DFT results

According to HSE06 on r²SCAN geometries, an O atom (bonded to 2 In and 2 Ga; 3.16 Å from the defect) at an O vacancy (charge +2; the missing O was bonded to 2 In and 2 Ga; nearest metals Ga at 2.2 Å, In at 2.3 Å, In at 2.5 Å, Ga at 2.8 Å and Zn at 3.3 Å) in In-Ga-Zn oxide (amorphous, 4:1:1 metal atomic ratio) (remark: such values missed their lab check; a learned potential made the glass; includes a lasting rearrangement of the glass) has a quadrupole coupling C_Q of ¹⁷O of -1.85 MHz.